Computed values

At the r2SCAN level, Sr<sub>2</sub>Zn<sub>2</sub>O<sub>2</sub>TeSe (P3m1) shows a phonon contribution to the Helmholtz free energy (T = 50 K) of 35 meV/atom, a phonon contribution to the Helmholtz free energy (T = 100 K) of 31 meV/atom, a phonon contribution to the Helmholtz free energy (T = 200 K) of 11 meV/atom, a phonon contribution to the Helmholtz free energy (T = 298 K) of -18 meV/atom, a phonon contribution to the Helmholtz free energy (T = 600 K) of -152 meV/atom and a phonon contribution to the Helmholtz free energy (T = 1000 K) of -387 meV/atom.
At the r2SCAN+U level, quadruple perovskite CaCu<sub>3</sub>Mn<sub>4</sub>O<sub>12</sub> (Im-3) shows a phonon contribution to the Helmholtz free energy (T = 50 K) of 71 meV/atom, a phonon contribution to the Helmholtz free energy (T = 100 K) of 71 meV/atom, a phonon contribution to the Helmholtz free energy (T = 200 K) of 64 meV/atom, a phonon contribution to the Helmholtz free energy (T = 298 K) of 51 meV/atom, a phonon contribution to the Helmholtz free energy (T = 600 K) of -24 meV/atom and a phonon contribution to the Helmholtz free energy (T = 1000 K) of -179 meV/atom.
At the r2SCAN level, Ba3(VO)2(PO4)4 (P-1) shows a phonon contribution to the Helmholtz free energy (T = 50 K) of 85 meV/atom, a phonon contribution to the Helmholtz free energy (T = 100 K) of 83 meV/atom, a phonon contribution to the Helmholtz free energy (T = 200 K) of 73 meV/atom, a phonon contribution to the Helmholtz free energy (T = 298 K) of 56 meV/atom, a phonon contribution to the Helmholtz free energy (T = 600 K) of -27 meV/atom and a phonon contribution to the Helmholtz free energy (T = 1000 K) of -190 meV/atom.
According to r2SCAN+U, K<sub>2</sub>Fe(SO<sub>4</sub>)<sub>2</sub>·2H<sub>2</sub>O (P-1) has a phonon contribution to the Helmholtz free energy (T = 50 K) of 131 meV/atom, a phonon contribution to the Helmholtz free energy (T = 100 K) of 129 meV/atom, a phonon contribution to the Helmholtz free energy (T = 200 K) of 119 meV/atom, a phonon contribution to the Helmholtz free energy (T = 298 K) of 104 meV/atom, a phonon contribution to the Helmholtz free energy (T = 600 K) of 26 meV/atom and a phonon contribution to the Helmholtz free energy (T = 1000 K) of -124 meV/atom.
According to r2SCAN, Rb<sub>2</sub>SrP<sub>2</sub>O<sub>6</sub> (C2/m) has a phonon contribution to the Helmholtz free energy (T = 50 K) of 70 meV/atom, a phonon contribution to the Helmholtz free energy (T = 100 K) of 67 meV/atom, a phonon contribution to the Helmholtz free energy (T = 200 K) of 53 meV/atom, a phonon contribution to the Helmholtz free energy (T = 298 K) of 31 meV/atom, a phonon contribution to the Helmholtz free energy (T = 600 K) of -73 meV/atom and a phonon contribution to the Helmholtz free energy (T = 1000 K) of -263 meV/atom.
According to r2SCAN, barium scandium sulfide (BaSc<sub>2</sub>S<sub>4</sub>) (Cmcm) has a phonon contribution to the Helmholtz free energy (T = 50 K) of 37 meV/atom, a phonon contribution to the Helmholtz free energy (T = 100 K) of 34 meV/atom, a phonon contribution to the Helmholtz free energy (T = 200 K) of 18 meV/atom, a phonon contribution to the Helmholtz free energy (T = 298 K) of -8 meV/atom, a phonon contribution to the Helmholtz free energy (T = 600 K) of -130 meV/atom and a phonon contribution to the Helmholtz free energy (T = 1000 K) of -350 meV/atom.
According to r2SCAN, titanium iron platinum antimonide (Ti<sub>2</sub>FePtSb<sub>2</sub>) (I-42d) has a phonon contribution to the Helmholtz free energy (T = 50 K) of 35 meV/atom, a phonon contribution to the Helmholtz free energy (T = 100 K) of 33 meV/atom, a phonon contribution to the Helmholtz free energy (T = 200 K) of 17 meV/atom, a phonon contribution to the Helmholtz free energy (T = 298 K) of -10 meV/atom, a phonon contribution to the Helmholtz free energy (T = 600 K) of -132 meV/atom and a phonon contribution to the Helmholtz free energy (T = 1000 K) of -355 meV/atom.
According to r2SCAN+rVV10, strontium bismuth oxide (Sr<sub>6</sub>Bi<sub>3</sub>O<sub>2</sub>) (I4/mmm) has a phonon contribution to the Helmholtz free energy (T = 50 K) of 23 meV/atom, a phonon contribution to the Helmholtz free energy (T = 100 K) of 17 meV/atom, a phonon contribution to the Helmholtz free energy (T = 200 K) of -9 meV/atom, a phonon contribution to the Helmholtz free energy (T = 298 K) of -47 meV/atom, a phonon contribution to the Helmholtz free energy (T = 600 K) of -206 meV/atom and a phonon contribution to the Helmholtz free energy (T = 1000 K) of -476 meV/atom.
According to r2SCAN, lanthanum stannate pyrochlore has a phonon contribution to the Helmholtz free energy (T = 50 K) of 60 meV/atom, a phonon contribution to the Helmholtz free energy (T = 100 K) of 58 meV/atom, a phonon contribution to the Helmholtz free energy (T = 200 K) of 48 meV/atom, a phonon contribution to the Helmholtz free energy (T = 298 K) of 31 meV/atom, a phonon contribution to the Helmholtz free energy (T = 600 K) of -62 meV/atom and a phonon contribution to the Helmholtz free energy (T = 1000 K) of -240 meV/atom.
At the r2SCAN level, La3BeVS7 (P63) shows a phonon contribution to the Helmholtz free energy (T = 50 K) of 39 meV/atom, a phonon contribution to the Helmholtz free energy (T = 100 K) of 36 meV/atom, a phonon contribution to the Helmholtz free energy (T = 200 K) of 20 meV/atom, a phonon contribution to the Helmholtz free energy (T = 298 K) of -6 meV/atom, a phonon contribution to the Helmholtz free energy (T = 600 K) of -127 meV/atom and a phonon contribution to the Helmholtz free energy (T = 1000 K) of -347 meV/atom.
According to r2SCAN, FeAl (P4/mmm) has a phonon contribution to the Helmholtz free energy (T = 50 K) of 45 meV/atom, a phonon contribution to the Helmholtz free energy (T = 100 K) of 44 meV/atom, a phonon contribution to the Helmholtz free energy (T = 200 K) of 32 meV/atom, a phonon contribution to the Helmholtz free energy (T = 298 K) of 11 meV/atom, a phonon contribution to the Helmholtz free energy (T = 600 K) of -94 meV/atom and a phonon contribution to the Helmholtz free energy (T = 1000 K) of -292 meV/atom.
According to r2SCAN+U, calcium manganese fluoride (Ca<sub>4</sub>MnF<sub>10</sub>) (R-3m) has a phonon contribution to the Helmholtz free energy (T = 50 K) of 47 meV/atom, a phonon contribution to the Helmholtz free energy (T = 100 K) of 46 meV/atom, a phonon contribution to the Helmholtz free energy (T = 200 K) of 35 meV/atom, a phonon contribution to the Helmholtz free energy (T = 298 K) of 15 meV/atom, a phonon contribution to the Helmholtz free energy (T = 600 K) of -86 meV/atom and a phonon contribution to the Helmholtz free energy (T = 1000 K) of -279 meV/atom.
According to r2SCAN+rVV10, VF5 (Pnma) has a phonon contribution to the Helmholtz free energy (T = 50 K) of 63 meV/atom, a phonon contribution to the Helmholtz free energy (T = 100 K) of 59 meV/atom, a phonon contribution to the Helmholtz free energy (T = 200 K) of 46 meV/atom, a phonon contribution to the Helmholtz free energy (T = 298 K) of 25 meV/atom, a phonon contribution to the Helmholtz free energy (T = 600 K) of -77 meV/atom and a phonon contribution to the Helmholtz free energy (T = 1000 K) of -268 meV/atom.
At the r2SCAN+rVV10 level, calcium lanthanum indium selenide (Ca<sub>2</sub>LaInSe<sub>4</sub>) (P2/m) shows a phonon contribution to the Helmholtz free energy (T = 50 K) of 21 meV/atom, a phonon contribution to the Helmholtz free energy (T = 100 K) of 15 meV/atom, a phonon contribution to the Helmholtz free energy (T = 200 K) of -10 meV/atom, a phonon contribution to the Helmholtz free energy (T = 298 K) of -47 meV/atom, a phonon contribution to the Helmholtz free energy (T = 600 K) of -206 meV/atom and a phonon contribution to the Helmholtz free energy (T = 1000 K) of -476 meV/atom.
According to r2SCAN, scandium rhodium germanide (Sc<sub>4</sub>Rh<sub>7</sub>Ge<sub>6</sub>) (Im-3m) has a phonon contribution to the Helmholtz free energy (T = 50 K) of 33 meV/atom, a phonon contribution to the Helmholtz free energy (T = 100 K) of 30 meV/atom, a phonon contribution to the Helmholtz free energy (T = 200 K) of 13 meV/atom, a phonon contribution to the Helmholtz free energy (T = 298 K) of -14 meV/atom, a phonon contribution to the Helmholtz free energy (T = 600 K) of -140 meV/atom and a phonon contribution to the Helmholtz free energy (T = 1000 K) of -367 meV/atom.
According to r2SCAN+U, calcium manganese fluoride (CaMnF<sub>6</sub>) (R-3) has a phonon contribution to the Helmholtz free energy (T = 50 K) of 57 meV/atom, a phonon contribution to the Helmholtz free energy (T = 100 K) of 55 meV/atom, a phonon contribution to the Helmholtz free energy (T = 200 K) of 42 meV/atom, a phonon contribution to the Helmholtz free energy (T = 298 K) of 22 meV/atom, a phonon contribution to the Helmholtz free energy (T = 600 K) of -79 meV/atom and a phonon contribution to the Helmholtz free energy (T = 1000 K) of -269 meV/atom.